Simulation summary

[r2SCAN] Na4UO5 (space group I4/m), T = 300 K: frequency below which heat is carried (50%) = 53 cm-1, frequency below which heat is carried (90%) = 311 cm-1
[r²SCAN+rVV10] AsSeI (space group P21/c), T = 600 K: frequency below which heat is carried (50%) = 30 cm-1, frequency below which heat is carried (90%) = 69 cm-1
[r2SCAN] BaCuScSe3 (space group Cmcm), T = 300 K: frequency below which heat is carried (50%) = 46 cm-1, frequency below which heat is carried (90%) = 130 cm-1
[r2SCAN] AuIn2 (space group Fm-3m), T = 300 K: frequency below which heat is carried (50%) = 33 cm-1, frequency below which heat is carried (90%) = 100 cm-1
[r²SCAN+U] HfVO4 (space group C2/m), at 300 K: frequency below which heat is carried (50%) = 55 cm-1, frequency below which heat is carried (90%) = 207 cm-1
[r²SCAN+rVV10] Cs2S (space group Pnma), at 300 K: frequency below which heat is carried (50%) = 25 cm-1, frequency below which heat is carried (90%) = 74 cm-1
[r2SCAN] CaAlGeF (space group P4/nmm), T = 600 K: frequency below which heat is carried (50%) = 84 cm-1, frequency below which heat is carried (90%) = 272 cm-1
[r²SCAN+rVV10] sulfur trioxide (SO3) (space group P21/c), T = 300 K: frequency below which heat is carried (50%) = 264 cm-1, frequency below which heat is carried (90%) = 605 cm-1